Computed values

compound  space group  method  remark  mixing energy relative to CaY2O4 and MgY2O4 in the Cmcm structure [meV per atom]
calcium magnesium yttrium oxide CaMgY4O8  Amm2  r²SCAN+D3(BJ)  doubtful: the cell and its end members may not have kept one structure  3.386